First-principles data

clean monoclinic ZrO₂(1̄11) slab, S atom (bonded to 6 F) of intact adsorbed SF6, 0.75 nm⁻² coverage by HSE06 ΔSCF on r2SCAN+rVV10 geometries (remark: not checked against measurements; less sure, as electrons probably drifted into a level that the hole pulls down; functionals disagree widely) => S 2p3/2 core-level shift with respect to S bound to 6 F atoms in gaseous SF₆ -1.01 eV